Computed values

Sn2WSiO8 (R3m), at 1 GPa by r²SCAN => calculated bandgap 2.28 eV
TiVO4 (Cmmm), on the lattice of TiNbO4 by SCAN => calculated bandgap 0.00 eV
W-Pt compound WPt (Pmma, no. 51) by WC => calculated bandgap 0.00 eV
Ti-Sn compound Ti<sub>2</sub>Sn (P6<sub>3</sub>/mmc, no. 194), under 2.5 GPa pressure by GGA-PBE => calculated bandgap 0.00 eV
ordered Cd<sub>3</sub>As<sub>1.5</sub>Sb<sub>0.5</sub> (R-3m, no. 166) by revTPSS => calculated bandgap 0.00 eV
Al<sub>3</sub>PAs<sub>2</sub> (I-4m2, no. 119), +3.6% uniaxial strain parallel to [001] by WC => calculated bandgap 1.29 eV
lutetium aluminum oxide (LuAlO<sub>3</sub>) (R3m, no. 160) by SCAN => calculated bandgap 4.38 eV
Ge<sub>4</sub>SSe<sub>2</sub>Te (Pm, no. 6) by PBE0@PBE => calculated bandgap 1.77 eV